With optB88-vdW//rev-vdW-DF2, we obtain for atomic N adlayer on Si-terminated Mo5Si3(110) (slab cell with a surface area of 1.01 nm²) (remark: not checked against measurements; lies above a mixture of thinner and denser layers in rev-vdW-DF2) an adsorbate formation energy averaged over the layer, 4.0 nm⁻², with the chemical potential set by N2(g) of -0.76 eV, an adsorbate formation energy averaged over the layer, 6.0 nm⁻², with the chemical potential set by N2(g) of -0.64 eV and an adsorbate formation energy averaged over the layer, 8.0 nm⁻², with the chemical potential set by N2(g) of -0.58 eV.